Compound, System, Theory, Remark, Result
interstitial O atom near the interface of Al2SiO5 with GaN(0001), "0.0 Å into the amorphous Al2SiO5 from interface 2, the N face, (000-1), of GaN against Al2SiO5, bonded to 1 Al + 3 Ga at charge +2, bonded to 1 Ga + 2 Si at charge -2", HISS, one site in one model; the same calculation in HSE06 missed its lab check, "E(0/-2) − EV, with EV of GaN 2.98 eV"
amorphous InGaZnO4 slab bearing 6.9 OH per square nanometer of surface, "band of the antisymmetric deformation of CH3 bonded to C (6 modes per cell) at the reacting site before the step O-H* + O-SiH2(NHtBu)* → (O)2SiH2* + tBuNH2 (earlier: SiH2(NHtBu)2 binds at O-H and loses NHtBu as tBuNH2), 1.2 nm² cell", r²SCAN+rVV10, "not checked against measurements; one small patch, and a learned potential made the glass", "integrated IR absorption intensity per cell, polarised along the surface normal 11 km/mol"